According to r2SCAN with semicore states, an O atom (bonded to 3 In and 1 Zn at 2.00 to 2.49 Å) in low-density amorphous InGaZnO₄ (5.53 g/cm³) (quenched sample no. 1, free of defects) (remark: such values missed their lab check; a learned potential made the glass) has a ¹⁷O C_Q of -2.48 MHz.